First-principles data

Task: estimate the PET-OMat-S (machine-learned potential) result for K1 La1 Si4 [Pmmm, orthorhombic] (remark: without LO-TO splitting).
Answer: highest zone-center phonon frequency 453 cm-1

Task: estimate the PET-OMat-S (machine-learned potential) result for O2 Ti1 [Pnma, orthorhombic] (+0.75% shear, axes [100] and [001]) (remark: without LO-TO splitting).
Answer: highest zone-center phonon frequency 977 cm-1
In experiments on unstrained O2 Ti1 (rutile, P42/mnm), the highest zone-centre phonon is 24.78 THz (B2g mode, Raman scattering).